Simulation summary

amorphous InGaZnO_x (In/Ga/Zn molar ratio 1/3/6), Ga atom (bonded to 4 O; 2.78 Å from the defect) at an O vacancy (charge +2; the missing O was bonded to 1 Ga and 2 Zn; nearest metals Zn at 1.9 Å, Ga at 2.4 Å, Zn at 2.5 Å, Ga at 2.8 Å and Zn at 3.6 Å) by HSE06 on r2SCAN geometries (remark: such values missed their lab check; a learned potential made the glass) -> C_Q (e²qQ/h) of ⁷¹Ga 11.1 MHz
amorphous InGaZnO_x (In/Ga/Zn molar ratio 1/2/1), Ga atom (bonded to 5 O at 1.88 to 2.12 Å), defect-free, quenched sample 1 by r2SCAN with semicore states (remark: such values missed their lab check; a learned potential made the glass) -> C_Q (e²qQ/h) of ⁷¹Ga 13.7 MHz
amorphous InGaZnO4 of low density (5.24 g/cm³), Ga atom (bonded to 5 O; 3.65 Å from the defect) at an O vacancy holding one H (charge -1; as H on metal; the missing O was bonded to 2 In and 2 Zn; nearest metals In at 1.7 Å, Zn at 1.8 Å, In at 2.1 Å, Zn at 2.3 Å and Ga at 3.4 Å) by HSE06 on r2SCAN geometries (remark: such values missed their lab check; a learned potential made the glass; it may ionize in a larger cell; metals trap two of the electrons, and in HSE06 such forms are almost never as stable as charge +1) -> C_Q (e²qQ/h) of ⁷¹Ga 21.0 MHz
amorphous In-Ga-Zn oxide (In:Ga:Zn = 1:1:4), Ga atom (bonded to 4 O; 2.93 Å from the defect) at an O vacancy (charge 0; the missing O was bonded to 1 In, 1 Ga and 1 Zn; nearest metals In at 1.1 Å, Zn at 1.8 Å, Ga at 2.9 Å, Zn at 3.1 Å and Zn at 3.3 Å) by LAK on r2SCAN geometries (remark: such values missed their lab check; a learned potential made the glass) -> C_Q (e²qQ/h) of ⁷¹Ga 23.6 MHz
amorphous Ga2O3, Ga atom (bonded to 4 O at 1.77 to 2.00 Å), defect-free, quenched sample 1 by r2SCAN (remark: such values missed their lab check; a learned potential made the glass; the sign means little, as η is near 1) -> C_Q (e²qQ/h) of ⁷¹Ga 30.0 MHz, asymmetry ηQ of the quadrupole coupling tensor 0.93
amorphous In-Ga oxide (In:Ga = 1:5), Ga atom (bonded to 6 O; 3.68 Å from the defect) at interstitial H (charge -1; as H on metal; nearest metals Ga at 1.5 Å, Ga at 2.5 Å, In at 2.5 Å, Ga at 3.0 Å and Ga at 3.2 Å) by LAK on r2SCAN geometries (remark: such values missed their lab check; a learned potential made the glass; usually not the lowest form at this charge; includes a lasting rearrangement of the glass; the sign means little, as η is near 1) -> C_Q (e²qQ/h) of ⁷¹Ga -7.6 MHz
a-Ga-Zn-O (cation ratio Ga:Zn = 1:2), Ga atom (bonded to 4 O; 3.49 Å from the defect) at an O vacancy holding one H (charge +1; as H on metal; the missing O was bonded to 1 Ga and 3 Zn; nearest metals Ga at 1.8 Å, Zn at 1.9 Å, Zn at 2.4 Å, Zn at 3.0 Å and Zn at 3.2 Å) by r2SCAN (remark: such values missed their lab check; a learned potential made the glass) -> C_Q (e²qQ/h) of ⁷¹Ga 21.1 MHz, asymmetry ηQ of the quadrupole coupling tensor 0.71
amorphous In-Ga-Zn oxide (In:Ga:Zn = 3:2:1), Ga atom (bonded to 4 O at 1.82 to 1.89 Å), defect-free, quenched sample 1 by LAK on r2SCAN geometries (remark: such values missed their lab check; a learned potential made the glass) -> C_Q (e²qQ/h) of ⁷¹Ga -11.6 MHz
amorphous InGaZnO_x (In/Ga/Zn molar ratio 2/1/1), Ga atom (bonded to 4 O at 1.80 to 1.90 Å), defect-free, quenched sample 3 by LAK on r2SCAN geometries (remark: such values missed their lab check; a learned potential made the glass) -> C_Q (e²qQ/h) of ⁷¹Ga 17.4 MHz
amorphous In-Ga oxide (In:Ga = 1:1), Ga atom (bonded to 6 O; 3.22 Å from the defect) at an O vacancy (charge +2; the missing O was bonded to 1 In and 2 Ga; nearest metals Ga at 1.8 Å, In at 2.3 Å, Ga at 2.7 Å, Ga at 2.8 Å and In at 3.2 Å) by r2SCAN (remark: such values missed their lab check; a learned potential made the glass; includes a lasting rearrangement of the glass) -> C_Q (e²qQ/h) of ⁷¹Ga -10.8 MHz, asymmetry ηQ of the quadrupole coupling tensor 0.80
amorphous In-Ga-Zn oxide (In:Ga:Zn = 1:3:2), Ga atom (bonded to 4 O; 3.72 Å from the defect) at an O vacancy holding one H (charge -1; as H on metal; the missing O was bonded to 2 In and 1 Ga; nearest metals Ga at 1.8 Å, In at 1.8 Å, In at 2.0 Å, Ga at 3.2 Å and Ga at 3.2 Å) by HSE06 on r2SCAN geometries (remark: such values missed their lab check; a learned potential made the glass; it may ionize in a larger cell; metals trap two of the electrons, and in HSE06 such forms are almost never as stable as charge +1) -> C_Q (e²qQ/h) of ⁷¹Ga -14.7 MHz
amorphous InGaZnO_x (In/Ga/Zn molar ratio 4/2/3), Ga atom (bonded to 5 O; 3.31 Å from the defect) at an O vacancy holding one H (charge -1; as H on metal; the missing O was bonded to 2 In and 2 Zn; nearest metals In at 2.1 Å, Zn at 2.2 Å, Zn at 2.3 Å, In at 2.4 Å and In at 2.8 Å) by LAK on r2SCAN geometries (remark: such values missed their lab check; a learned potential made the glass; it may ionize in a larger cell; metals trap two of the electrons, and in HSE06 such forms are almost never as stable as charge +1) -> C_Q (e²qQ/h) of ⁷¹Ga 16.0 MHz